DFT results

When monoclinic Hf2ZrSTe4Se [Cm] is calculated with optB88-vdW (remark: doubtful: it includes the strain energy of another functional's geometry), the energy of mixing from Hf2ZrSSe5 and Hf2ZrSTe5 in the Cm structure is 2.399 meV/atom.